Simulation summary

## TlFeBr4 in Pnna, (001) surface, 15.2 Å film
HSE06 hybrid DFT results
remark: not the ground state
E$_{vac}$ − E$_{VBM}$: 7.7 eV

## Ca$_{2}$BN$_{2}$Cl in Pnma, No. 62, (001) face, 13.4 Å thin film
optB88-vdW results
E$_{vac}$ − E$_{VBM}$: 2.7 eV

## CrTe2I in C2/m, sheet, 1 layer
DFT-LDA results
E$_{vac}$ − E$_{VBM}$: 5.3 eV

## CaOCl, sheet
DFT (PBEsol) results
E$_{vac}$ − E$_{VBM}$: 7.3 eV

## Pb$_{3}$SSe$_{2}$ in C2/c, No. 15, (010) face, 19.2 Å thin film
HSE06 hybrid DFT results
E$_{vac}$ − E$_{VBM}$: 4.6 eV

## InAlSe2 in C2/c, (001) surface, 9.8 Å film
r2SCAN meta-GGA results
E$_{vac}$ − E$_{VBM}$: 5.1 eV

## Hf2PtSe4Te2 in Cm, sheet, 2 layers
DFT-LDA results
remark: doubtful
E$_{vac}$ − E$_{VBM}$: 4.9 eV

## Ba$_{2}$MgH$_{6}$ in Fm$\bar{3}$m, No. 225, (111) face, 9.2 Å thin film
DFT (PBEsol) results
E$_{vac}$ − E$_{VBM}$: 3.8 eV

## In2AlNP2 in Imm2, (010) surface, 7.9 Å film
r2SCAN meta-GGA results
E$_{vac}$ − E$_{VBM}$: 4.6 eV

## La$_{2}$PbI$_{2}$ in R$\bar{3}$m, No. 166, 2D sheet, 2L
r²SCAN+rVV10+SOC results
E$_{vac}$ − E$_{VBM}$: 4.2 eV

## Cd$_{4}$ZnS$_{4}$Te in I$\bar{4}$m2, No. 119, (100) face, 6.2 Å thin film
DFT (PBEsol) results
E$_{vac}$ − E$_{VBM}$: 5.1 eV

## Pb3Sn2SeTe4 in Imm2, (010) surface, 12.6 Å film
HSE06 hybrid DFT results
E$_{vac}$ − E$_{VBM}$: 4.5 eV

## SrCaO2 in P4/mmm, (110) surface, 22.3 Å film
TASK results
E$_{vac}$ − E$_{VBM}$: 3.3 eV

## FrAt in Pm$\bar{3}$m, No. 221, (110) face, 16.5 Å thin film
HSE06 hybrid DFT results
E$_{vac}$ − E$_{VBM}$: 5.3 eV

## CuIrS2 in P21/m, (100) surface, 11.8 Å film
DFT (PBEsol) results
E$_{vac}$ − E$_{VBM}$: 5.3 eV

## Ge$_{2}$Si in P$\bar{3}$m1, No. 164, (10$\bar{1}$0) face, 10.3 Å thick hydrogen-passivated film
DFT (PBEsol) results
E$_{vac}$ − E$_{VBM}$: 4.6 eV